Computed values

DFT (r2SCAN) predicts that orthorhombic Ir2Si3 in Pbcn has a net magnetization of 0.00 Bohr magnetons per atom.

r2SCAN+rVV10 gives KNaSe2 in P-421m a net magnetization of 0.00 Bohr magnetons per atom.

DFT (r2SCAN) gives SrGe2O4 in P-1 a net magnetization of 0.00 Bohr magnetons per atom.

DFT (PBEsol) predicts that ScTi3Mn8 in R3m has a net magnetization of 0.29 Bohr magnetons per atom.

r2SCAN+rVV10 gives CrZrSe3F in P-1 (remark: the magnetic order is undecided) a net magnetization of 0.50 Bohr magnetons per atom.

DFT (r2SCAN) gives monoclinic AlScCa3Sb4 in Cc a net magnetization of 0.00 Bohr magnetons per atom.

r2SCAN+rVV10 predicts that tetragonal ZrNi2S4 in P4122 has a net magnetization of 0.00 Bohr magnetons per atom.

DFT (r2SCAN) predicts that tetragonal YLa5Ge4 in I-4 has a net magnetization of 0.00 Bohr magnetons per atom.

DFT (r2SCAN) predicts that tetragonal Ni4Ta2Ca in P4/mmm (remark: the magnetic order is undecided) has a net magnetization of 0.01 Bohr magnetons per atom.

r2SCAN+rVV10 gives triclinic WRuCoTe6 in P-1 (remark: the magnetic order is undecided) a net magnetization of 0.11 Bohr magnetons per atom.

DFT (r2SCAN) gives Al2HfN3 in P63mc a net magnetization of 0.00 Bohr magnetons per atom.

r2SCAN+rVV10 gives orthorhombic vanadium(III) oxybromide in Pmmn a net magnetization of 0.00 Bohr magnetons per atom.